DFT results

With RPA@r2SCAN, we obtain for BiFS (P3m1) a formation energy per atom of -1.3 eV per atom. Calculations on aluminum zinc nitride (Al2ZnN) (Cmcm) with DFT (r2SCAN) yield a volume of 12 Å³ per atom. With DFT (r2SCAN), we obtain for Al3BGaO8 (Cm) a formation energy per atom of -2.7 eV per atom. Calculations on RbKPb2Sb2 (P3m1) with DFT (PBEsol) yield a harmonic average of the effective mass of holes over crystal directions of 0.298 m₀, a polycrystalline shear modulus in the Voigt-Reuss-Hill approximation of 10.99 GPa, a Young's modulus (Voigt–Reuss–Hill average) of 27.88 GPa, an elastic modulus C11 of 37.63 GPa and an elastic modulus C12 of 14.87 GPa.